Computed values

Cs3Ta2NbO9 [Cmmm] by PBEsol → volume per atom 14 Å3/atom
Nb2Ta [No. 12] by TM → DOS within ~0.4 eV of E_F 1.383 states/eV per atom